Calculated properties

BeOsPb (I4mm)
functional: DFT (PBEsol)
shear modulus (Hill average): 84.74 GPa
Young's modulus (Hill average): 210.2 GPa
elastic constant C11: 297.0 GPa
elastic constant C12: 104.4 GPa
elastic constant C13: 53.36 GPa
elastic constant C33: 222.7 GPa